Task: estimate the r²SCAN result for Ni1 Ru1 Y6 (No. 26).
Answer: resistivity times mean free path along worst axis 37.8 ×10⁻¹⁶ Ω m² and spin polarisation of current 2 %

Q: What does r²SCAN give for Na2Al2SnS6 (C2/m)?
A: The energy of formation is -1.15 eV/atom.

Q: What does HSE06 give for Mg1 Pd2 Sb2 Ti1 (No. 122)?
A: The computed least direct gap is 0.67 eV, the computed band gap with spin-orbit coupling is 0.64 eV and the computed least direct gap with spin-orbit coupling is 0.67 eV.

Q: What does r2SCAN+rVV10 give for Bi1 Sn2 Y1 (No. 123)?
A: The unscreened plasma energy of free electrons is 6.75 eV, the least unscreened plasma energy over polarisations is 6.08 eV, the lowest plasmon is 13.21 eV, the plasmonic quality −ε1/ε2 at 633 nm is 0.59, the sunlight absorbed by an opaque piece is 24 % and the daylight through a 10 nm film is 16 %.

Q: What does r2SCAN+SOC give for Cu2 F2 S1 Se1 Sr2 (No. 99)?
A: The valence spin splitting is 0.00 meV, the conduction spin splitting is 0.00 meV and the conduction spin splitting coefficient α is 0.06 eV Å.

Q: What does r²SCAN give for Ta5Pt3 (Cmmm)?
A: The mean Bader basin volume (Ta) is 14.7 Å³ and the mean Bader basin volume (Pt) is 20.1 Å³.

Q: What does r²SCAN give for Be2 Cs1 H1 O8 P2 (No. 2)?
A: The electron density of states mass is 0.51 m_e, the effective density of conduction states at 300 K is 9.1e+18 per cm³, the distance to the next conduction band is 0.84 eV, the hole density of states mass is 18 m_e, the effective density of valence states at 300 K is 1.9e+21 per cm³ and the distance to the next valence band is 0.18 eV.

Task: estimate the r2SCAN+rVV10 result for Ag2 Au1 Fr1 S2 (No. 12).
Answer: electron density of states mass 0.88 m_e, effective density of conduction states at 300 K 2.1e+19 per cm³, distance to the next conduction band 0.60 eV, hole mass 0.59 m_e, hole density of states mass 0.63 m_e and effective density of valence states at 300 K 1.2e+19 per cm³

Q: What does r2SCAN+rVV10 give for Hf1 Te4 U1 (No. 10)?
A: The net moment is 0.00 μB/atom.

Task: estimate the r²SCAN result for Hf3 Nb1 Zn8 (No. 156).
Answer: states at the Fermi level per eV per atom of its element (Hf 5d) 0.88, states at the Fermi level per eV per atom of its element (Nb 4d) 1.36 and states at the Fermi level per eV per atom of its element (Zn 3d) 0.015

Q: What does r2SCAN+U give for F5 Fr2 Mo1 (No. 123)?
A: The electron mass (in the ab plane) is 0.49 m_e and the electron mass (along c) is 0.64 m_e.

Task: estimate the HSE06 result for Br1 La1 Mo1 O4 (No. 7).
Answer: computed band gap 3.11 eV

Task: estimate the r²SCAN result for Cu2 Pt1 Zn3 (No. 164).
Answer: absorption of a small sphere in water (400 to 700 nm) 31 μm²/μm³ and absorption of a small sphere in water (700 to 1350 nm) 1.1 μm²/μm³

Task: estimate the r²SCAN result for Ho3AlC (Pm-3m).
Answer: volume 22.7 Å³/atom

Task: estimate the HSE06 result for CoFe3Sb2(PO4)6 (R3).
Answer: computed least direct gap 2.74 eV and computed band gap with spin-orbit coupling 2.68 eV

Task: estimate the r²SCAN result for the Mössbauer signal from 189Os nuclei in Gd1 O6 Os1 Ra2 (No. 225).
Answer: isomer shift against a source of ¹⁸⁹Ir (Os) -0.07 mm/s

Task: estimate the r²SCAN result for Ba2 F4 O3 W1 (No. 9).
Answer: hole mass (along c) 6.4 m_e and hole mass (normal to the bc plane) 32 m_e

Q: What does HSE06 give for Mo1 Na2 O8 P1 Yb1 (No. 73)?
A: The computed least direct gap is 4.99 eV.

Q: What does r²SCAN give for In2 Ta1 Ti1 (No. 123)?
A: The electrons per atom (filled shells, In 5p) is 2.4 and the band centre from the Fermi level (filled shells, In 5p) is -3.64 eV.

Q: What does r2SCAN+rVV10 give for C9H13NO4 (Cc)?
A: The mean Bader basin volume (C) is 9.4 Å³, the mean Bader basin volume (H) is 4.8 Å³, the mean Bader basin volume (O) is 16.4 Å³ and the mean Bader basin volume (N) is 13.2 Å³.

Task: estimate the r²SCAN result for Ca7 Ni4 Si13 (No. 83).
Answer: states at the Fermi level per eV per atom of its element (Ca 3d) 0.27, states at the Fermi level per eV per atom of its element (Ni 3d) 0.39 and states at the Fermi level per eV per atom of its element (Si 3p) 0.30

Q: What does r²SCAN give for Cd4 S6 Si1 (No. 9)?
A: The field gradient Vzz (Si) is 0.75 ×10²¹ V/m² and the field gradient's asymmetry (Si) is 1.

Task: estimate the r²SCAN result for Ca2AuGa7 (P-4m2).
Answer: mean Bader basin volume (Ca) 14.7 Å³, mean Bader basin volume (Au) 25.9 Å³ and mean Bader basin volume (Ga) 20.3 Å³

Q: What does r2SCAN shifted to the HSE06 gap give for Al4 Mg1 S7 (No. 31)?
A: The refractive index at 589 nm (along a) is 2.17, the refractive index at 589 nm (along b) is 2.12 and the refractive index at 589 nm (along c) is 2.12.